Computed values

Calculations on La2Rh2Ga (Cmce) with r2SCAN yield a temperature coefficient of resistivity at 300 K of 0.34 % per K, a resistivity ρ at T = 77 K of 36 μΩ-cm, a resistivity of a 8 nm nanowire along the most favorable of the three axes at 300 K of 150 μΩ-cm, a current-weighted electron mean free path at 300 K of 1.3 nm, a Drude relaxation time at 300 K of 2.9 fs and an electronic thermal conductivity from the Wiedemann–Franz law at 300 K of 4.6 W/m-K.
With r2SCAN, we obtain for orthorhombic AlPd2Sr (Pmmn) a temperature coefficient of resistivity at 300 K of 0.36 % per K, a resistivity ρ at T = 77 K of 1.9 μΩ-cm, a resistivity of a 8 nm nanowire along the most favorable of the three axes at 300 K of 19 μΩ-cm, a current-weighted electron mean free path at 300 K of 16 nm, a Drude relaxation time at 300 K of 21 fs and an electronic thermal conductivity from the Wiedemann–Franz law at 300 K of 67 W/m-K.
Calculations on hexagonal BaPt5 (P6/mmm) with r2SCAN yield a temperature coefficient of resistivity at 300 K of 0.35 % per K, a resistivity ρ at T = 77 K of 4.3 μΩ-cm, a resistivity of a 8 nm nanowire along the most favorable of the three axes at 300 K of 25 μΩ-cm, a current-weighted electron mean free path at 300 K of 7.8 nm, a Drude relaxation time at 300 K of 12 fs and an electronic thermal conductivity from the Wiedemann–Franz law at 300 K of 35 W/m-K.
Calculations on hexagonal As2CaNi2Zr (P6_3/mmc) with r2SCAN yield a temperature coefficient of resistivity at 300 K of 0.35 % per K, a resistivity ρ at T = 77 K of 6.6 μΩ-cm, a resistivity of a 8 nm nanowire along the most favorable of the three axes at 300 K of 41 μΩ-cm, a current-weighted electron mean free path at 300 K of 6.4 nm, a Drude relaxation time at 300 K of 12 fs and an electronic thermal conductivity from the Wiedemann–Franz law at 300 K of 20 W/m-K.
With PBEsol, we obtain for tetragonal Nb3P (P4_2/n) a temperature coefficient of resistivity at 300 K of 0.37 % per K, a resistivity ρ at T = 77 K of 20 μΩ-cm, a resistivity of a 8 nm nanowire along the most favorable of the three axes at 300 K of 170 μΩ-cm, a current-weighted electron mean free path at 300 K of 1.8 nm, a Drude relaxation time at 300 K of 8.2 fs and an electronic thermal conductivity from the Wiedemann–Franz law at 300 K of 5.0 W/m-K.
Calculations on BaIrIn2 (Cmcm) with PBEsol + spin-orbit coupling yield a temperature coefficient of resistivity at 300 K of 0.34 % per K, a resistivity ρ at T = 77 K of 10 μΩ-cm, a resistivity of a 8 nm nanowire along the most favorable of the three axes at 300 K of 44 μΩ-cm, a current-weighted electron mean free path at 300 K of 5.3 nm, a Drude relaxation time at 300 K of 10 fs and an electronic thermal conductivity from the Wiedemann–Franz law at 300 K of 15 W/m-K.
With PBEsol + spin-orbit coupling, we obtain for tetragonal As2Sc3Te (I4/mmm) a temperature coefficient of resistivity at 300 K of 0.37 % per K, a resistivity ρ at T = 77 K of 2.8 μΩ-cm, a resistivity of a 8 nm nanowire along the most favorable of the three axes at 300 K of 38 μΩ-cm, a current-weighted electron mean free path at 300 K of 9.8 nm, a Drude relaxation time at 300 K of 15 fs and an electronic thermal conductivity from the Wiedemann–Franz law at 300 K of 35 W/m-K.
Calculations on CHf2Sn MAX phase with r2SCAN yield a temperature coefficient of resistivity at 300 K of 0.38 % per K, a resistivity ρ at T = 77 K of 2.5 μΩ-cm, a resistivity of a 8 nm nanowire along the most favorable of the three axes at 300 K of 24 μΩ-cm, a current-weighted electron mean free path at 300 K of 9.6 nm, a Drude relaxation time at 300 K of 11 fs and an electronic thermal conductivity from the Wiedemann–Franz law at 300 K of 47 W/m-K.
With r2SCAN, we obtain for cubic Ge2Ni (Fm-3m) a temperature coefficient of resistivity at 300 K of 0.36 % per K, a resistivity ρ at T = 77 K of 1.9 μΩ-cm, a resistivity of a 8 nm nanowire along the most favorable of the three axes at 300 K of 19 μΩ-cm, a current-weighted electron mean free path at 300 K of 9.6 nm, a Drude relaxation time at 300 K of 9.9 fs and an electronic thermal conductivity from the Wiedemann–Franz law at 300 K of 64 W/m-K.
Calculations on orthorhombic AlHo2Si2 (Immm) with r2SCAN yield a temperature coefficient of resistivity at 300 K of 0.39 % per K, a resistivity ρ at T = 77 K of 3.0 μΩ-cm, a resistivity of a 8 nm nanowire along the most favorable of the three axes at 300 K of 27 μΩ-cm, a current-weighted electron mean free path at 300 K of 7.9 nm, a Drude relaxation time at 300 K of 12 fs and an electronic thermal conductivity from the Wiedemann–Franz law at 300 K of 30 W/m-K.
With PBEsol + spin-orbit coupling, we obtain for BaPt2Ga4 (Immm) a temperature coefficient of resistivity at 300 K of 0.35 % per K, a resistivity ρ at T = 77 K of 3.4 μΩ-cm, a resistivity of a 8 nm nanowire along the most favorable of the three axes at 300 K of 21 μΩ-cm, a current-weighted electron mean free path at 300 K of 9.3 nm, a Drude relaxation time at 300 K of 12 fs and an electronic thermal conductivity from the Wiedemann–Franz law at 300 K of 39 W/m-K.
Calculations on orthorhombic CoSi2Tb (Cmcm) with r2SCAN yield a temperature coefficient of resistivity at 300 K of 0.38 % per K, a resistivity ρ at T = 77 K of 3.6 μΩ-cm, a resistivity of a 8 nm nanowire along the most favorable of the three axes at 300 K of 23 μΩ-cm, a current-weighted electron mean free path at 300 K of 5.3 nm, a Drude relaxation time at 300 K of 9.0 fs and an electronic thermal conductivity from the Wiedemann–Franz law at 300 K of 29 W/m-K.
Calculations on tetragonal Ir2Nb5Ti (P-4m2) with PBEsol + spin-orbit coupling yield a temperature coefficient of resistivity at 300 K of 0.37 % per K, a resistivity ρ at T = 77 K of 3.4 μΩ-cm, a resistivity of a 8 nm nanowire along the most favorable of the three axes at 300 K of 33 μΩ-cm, a current-weighted electron mean free path at 300 K of 5.6 nm, a Drude relaxation time at 300 K of 12 fs and an electronic thermal conductivity from the Wiedemann–Franz law at 300 K of 28 W/m-K.
Calculations on monoclinic C3Nb2Ti2 (C2/m) with r2SCAN yield a temperature coefficient of resistivity at 300 K of 0.46 % per K, a resistivity ρ at T = 77 K of 2.3 μΩ-cm, a resistivity of a 8 nm nanowire along the most favorable of the three axes at 300 K of 34 μΩ-cm, a current-weighted electron mean free path at 300 K of 7.7 nm, a Drude relaxation time at 300 K of 17 fs and an electronic thermal conductivity from the Wiedemann–Franz law at 300 K of 26 W/m-K.
Calculations on hexagonal NiP2W (P6_3/mmc) with PBEsol + spin-orbit coupling yield a temperature coefficient of resistivity at 300 K of 0.38 % per K, a resistivity ρ at T = 77 K of 3.6 μΩ-cm, a resistivity of a 8 nm nanowire along the most favorable of the three axes at 300 K of 43 μΩ-cm, a current-weighted electron mean free path at 300 K of 9.9 nm, a Drude relaxation time at 300 K of 16 fs and an electronic thermal conductivity from the Wiedemann–Franz law at 300 K of 31 W/m-K.
With r2SCAN, we obtain for cubic CuS8Ti4 (F-43m) a temperature coefficient of resistivity at 300 K of 0.38 % per K, a resistivity ρ at T = 77 K of 16 μΩ-cm, a resistivity of a 8 nm nanowire along the most favorable of the three axes at 300 K of 160 μΩ-cm, a current-weighted electron mean free path at 300 K of 3.2 nm, a Drude relaxation time at 300 K of 8.7 fs and an electronic thermal conductivity from the Wiedemann–Franz law at 300 K of 5.6 W/m-K.
With r2SCAN, we obtain for epsilon-OTi a temperature coefficient of resistivity at 300 K of 0.45 % per K, a resistivity ρ at T = 77 K of 1.7 μΩ-cm, a resistivity of a 8 nm nanowire along the most favorable of the three axes at 300 K of 68 μΩ-cm, a current-weighted electron mean free path at 300 K of 24 nm, a Drude relaxation time at 300 K of 53 fs and an electronic thermal conductivity from the Wiedemann–Franz law at 300 K of 29 W/m-K.
Calculations on C14 Laves phase Tc2Th with PBEsol + spin-orbit coupling yield a temperature coefficient of resistivity at 300 K of 0.35 % per K, a resistivity ρ at T = 77 K of 12 μΩ-cm, a resistivity of a 8 nm nanowire along the most favorable of the three axes at 300 K of 57 μΩ-cm, a current-weighted electron mean free path at 300 K of 2.4 nm, a Drude relaxation time at 300 K of 6.4 fs and an electronic thermal conductivity from the Wiedemann–Franz law at 300 K of 12 W/m-K.
Calculations on alpha-Bi2Pd with PBEsol + spin-orbit coupling yield a temperature coefficient of resistivity at 300 K of 0.34 % per K, a resistivity ρ at T = 77 K of 10 μΩ-cm, a resistivity of a 8 nm nanowire along the most favorable of the three axes at 300 K of 48 μΩ-cm, a current-weighted electron mean free path at 300 K of 5.1 nm, a Drude relaxation time at 300 K of 8.0 fs and an electronic thermal conductivity from the Wiedemann–Franz law at 300 K of 17 W/m-K.
Calculations on orthorhombic CuNiSc (Cmcm) with r2SCAN yield a temperature coefficient of resistivity at 300 K of 0.36 % per K, a resistivity ρ at T = 77 K of 3.1 μΩ-cm, a resistivity of a 8 nm nanowire along the most favorable of the three axes at 300 K of 29 μΩ-cm, a current-weighted electron mean free path at 300 K of 6.3 nm, a Drude relaxation time at 300 K of 13 fs and an electronic thermal conductivity from the Wiedemann–Franz law at 300 K of 36 W/m-K.
Calculations on hexagonal GeN2Ti3 (P6_3/mmc) with r2SCAN yield a temperature coefficient of resistivity at 300 K of 0.44 % per K, a resistivity ρ at T = 77 K of 3.5 μΩ-cm, a resistivity of a 8 nm nanowire along the most favorable of the three axes at 300 K of 56 μΩ-cm, a current-weighted electron mean free path at 300 K of 3.8 nm, a Drude relaxation time at 300 K of 8.7 fs and an electronic thermal conductivity from the Wiedemann–Franz law at 300 K of 17 W/m-K.
Calculations on orthorhombic C4NiSc3 (Immm) with r2SCAN yield a temperature coefficient of resistivity at 300 K of 0.48 % per K, a resistivity ρ at T = 77 K of 1.6 μΩ-cm, a resistivity of a 8 nm nanowire along the most favorable of the three axes at 300 K of 34 μΩ-cm, a current-weighted electron mean free path at 300 K of 9.2 nm, a Drude relaxation time at 300 K of 20 fs and an electronic thermal conductivity from the Wiedemann–Franz law at 300 K of 21 W/m-K.
Calculations on tetragonal AuBaGeZn2 (I4mm) with PBEsol + spin-orbit coupling yield a temperature coefficient of resistivity at 300 K of 0.35 % per K, a resistivity ρ at T = 77 K of 4.2 μΩ-cm, a resistivity of a 8 nm nanowire along the most favorable of the three axes at 300 K of 31 μΩ-cm, a current-weighted electron mean free path at 300 K of 8.4 nm, a Drude relaxation time at 300 K of 9.9 fs and an electronic thermal conductivity from the Wiedemann–Franz law at 300 K of 36 W/m-K.
With r2SCAN, we obtain for Cu3Au-type Ni3Sn a temperature coefficient of resistivity at 300 K of 0.36 % per K, a resistivity ρ at T = 77 K of 5.7 μΩ-cm, a resistivity of a 8 nm nanowire along the most favorable of the three axes at 300 K of 78 μΩ-cm, a current-weighted electron mean free path at 300 K of 16 nm, a Drude relaxation time at 300 K of 47 fs and an electronic thermal conductivity from the Wiedemann–Franz law at 300 K of 20 W/m-K.
Calculations on cubic Ca6Mg2O (Fm-3m) with r2SCAN yield a temperature coefficient of resistivity at 300 K of 0.36 % per K, a resistivity ρ at T = 77 K of 5.9 μΩ-cm, a resistivity of a 8 nm nanowire along the most favorable of the three axes at 300 K of 48 μΩ-cm, a current-weighted electron mean free path at 300 K of 6.0 nm, a Drude relaxation time at 300 K of 15 fs and an electronic thermal conductivity from the Wiedemann–Franz law at 300 K of 21 W/m-K.
Calculations on hexagonal GaSnSr (P6_3/mmc) with r2SCAN yield a temperature coefficient of resistivity at 300 K of 0.34 % per K, a resistivity ρ at T = 77 K of 15 μΩ-cm, a resistivity of a 8 nm nanowire along the most favorable of the three axes at 300 K of 86 μΩ-cm, a current-weighted electron mean free path at 300 K of 12 nm, a Drude relaxation time at 300 K of 19 fs and an electronic thermal conductivity from the Wiedemann–Franz law at 300 K of 10 W/m-K.
With PBEsol, we obtain for tetragonal Co4Sc5Si10 (P4/mbm) a temperature coefficient of resistivity at 300 K of 0.38 % per K, a resistivity ρ at T = 77 K of 9.6 μΩ-cm, a resistivity of a 8 nm nanowire along the most favorable of the three axes at 300 K of 40 μΩ-cm, a current-weighted electron mean free path at 300 K of 3.2 nm, a Drude relaxation time at 300 K of 8.1 fs and an electronic thermal conductivity from the Wiedemann–Franz law at 300 K of 10 W/m-K.
Calculations on LaIr2GeSi (I4mm) with r2SCAN yield a temperature coefficient of resistivity at 300 K of 0.37 % per K, a resistivity ρ at T = 77 K of 2.8 μΩ-cm, a resistivity of a 8 nm nanowire along the most favorable of the three axes at 300 K of 18 μΩ-cm, a current-weighted electron mean free path at 300 K of 12 nm, a Drude relaxation time at 300 K of 17 fs and an electronic thermal conductivity from the Wiedemann–Franz law at 300 K of 43 W/m-K.
Calculations on monoclinic B3Ni4 with PBEsol yield a temperature coefficient of resistivity at 300 K of 0.42 % per K, a resistivity ρ at T = 77 K of 3.5 μΩ-cm, a resistivity of a 8 nm nanowire along the most favorable of the three axes at 300 K of 45 μΩ-cm, a current-weighted electron mean free path at 300 K of 5.8 nm, a Drude relaxation time at 300 K of 17 fs and an electronic thermal conductivity from the Wiedemann–Franz law at 300 K of 22 W/m-K.
With r2SCAN, we obtain for NbRu6Al5 (Immm) a temperature coefficient of resistivity at 300 K of 0.38 % per K, a resistivity ρ at T = 77 K of 2.3 μΩ-cm, a resistivity of a 8 nm nanowire along the most favorable of the three axes at 300 K of 25 μΩ-cm, a current-weighted electron mean free path at 300 K of 7.4 nm, a Drude relaxation time at 300 K of 15 fs and an electronic thermal conductivity from the Wiedemann–Franz law at 300 K of 38 W/m-K.
With PBEsol + spin-orbit coupling, we obtain for tetragonal BiCu3Se4 (I-42m) a temperature coefficient of resistivity at 300 K of 0.35 % per K, a resistivity ρ at T = 77 K of 19 μΩ-cm, a resistivity of a 8 nm nanowire along the most favorable of the three axes at 300 K of 110 μΩ-cm, a current-weighted electron mean free path at 300 K of 3.1 nm, a Drude relaxation time at 300 K of 8.7 fs and an electronic thermal conductivity from the Wiedemann–Franz law at 300 K of 8.2 W/m-K.
Calculations on orthorhombic P5Pd5Sr4 (Cmcm) with PBEsol yield a temperature coefficient of resistivity at 300 K of 0.37 % per K, a resistivity ρ at T = 77 K of 5.9 μΩ-cm, a resistivity of a 8 nm nanowire along the most favorable of the three axes at 300 K of 32 μΩ-cm, a current-weighted electron mean free path at 300 K of 6.8 nm, a Drude relaxation time at 300 K of 12 fs and an electronic thermal conductivity from the Wiedemann–Franz law at 300 K of 18 W/m-K.